DFT results

With DFT-PBEsol, we obtain for TiO$_{2}$ (anatase, 8 f.u.) with Ti partially replaced by 4 Ga and 4 Sb (lowest-energy arrangement identified, zero stress, space group P2/c, ideal anatase setting with a ≤ b, monodomain, clamped (constant-strain) response at 0 K) (remark: the same calculation in r2SCAN+rVV10 missed its lab check) a b-axis relative permittivity between −1 and +1 MV/cm of 12.2, a change in polarization along b on applying 1 MV/cm of 0.99 μC cm⁻² and an energy-storage density W at E = 1 MV/cm (E ∥ b) of 0.50 J/cm³.
Calculations on rutile TiO2 with 1 Ga for Ti and 1 V for Ti in 8 formula units (lowest arrangement found, stress-free, space group P1, the ideal rutile cell's axes a ≤ b, single domain at 0 K and fixed strain) with DFT-PBEsol (remark: the same calculation in r2SCAN+rVV10 missed its lab check; the cell is polar, so this may be a frozen ferroelectric's response; undoped rutile TiO2 comes out much too soft) yield a c-axis relative permittivity between −1 and +1 MV/cm of 74.5, an induced polarization P$_{ind}$ at E = 1 MV/cm (along c, stiffer polarity) of 6.41 μC cm⁻², an energy storage density at 1 MV/cm in the stiffer direction along the c axis of 3.16 J/cm³, a field-induced polarisation along c at 1 MV/cm, softer sense of 6.61 μC cm⁻² and a U$_{stored}$ (E = 1 MV/cm, E ∥ c, softer polarity) of 3.32 J/cm³.